Calculated properties

Formula & Space group & Case & Functional & Remark & Result & observed \\
\hline
Fe2Ge & P63/mmc & - & GGA-PBEsol & - & unit cell dimension a 4.071 Å; unit cell dimension c 4.932 Å; density 8.649 g/cm³; mean NN distance 2.389 Å & a = 4.03, c = 5.02 Å (NiAs type, composition may deviate from nominal) \\
tetragonal barium ruthenium oxide (Ba3Ru2O7) & I4/mmm, #139 & ε_[001] = +2%, uniaxial & DFT-LDA & doubtful & density of electronic states g(E) within roughly 0.4 eV on either side of the Fermi level 0.627 states/eV per atom; largest local magnetic moment (spin contribution) 0.270 Bohr magnetons & - \\
trigonal strontium manganese arsenide (SrMn2As2) & P-3m1, #164 & (11-20)-layered antiferromagnetic order & GGA-PBEsol & - & density 5.390 g/cm³; mean NN distance 2.586 Å & - \\
orthorhombic SnSiO4 & Cmmm, #65 & (001) biaxial strain, ε = -1% & PBE+D3(BJ) & - & ΔE vs. the undeformed cell 2.537 meV per atom; mean biaxial stress (tension positive) -4.075 GPa & - \\